Cu6NiS7 (R3); DFT (r2SCAN); net magnetic moment μ: 0.06 μB/atom
hexagonal strontium iridium gallium silicide (SrIr3GaSi) (P-6m2, no. 187); DFT (r2SCAN); net magnetic moment μ: 0.00 μB/atom
hexagonal dysprosium iodide (P6_3/mcm, no. 193); rev-vdW-DF2 (remark: 4f moments left out); net magnetic moment μ: 0.00 μB/atom
ThMn2AlGe (P4/nmm); DFT (r2SCAN); net magnetic moment μ: 0.00 μB/atom
Y2Rh6B (Fm-3m); DFT (PBE); net magnetic moment μ: 0.00 μB/atom
tetragonal rubidium indium diselenide (I4/mcm, no. 140); r²SCAN+rVV10; net magnetic moment μ: 0.00 μB/atom
tetragonal lithium silver gallium sulfide (LiAgGa2S4) (I-4, no. 82); DFT (r2SCAN); net magnetic moment μ: 0.00 μB/atom
monoclinic sodium manganese sulfide (Na2MnS3) (C2/m, no. 12); DFT (r2SCAN); net magnetic moment μ: 0.00 μB/atom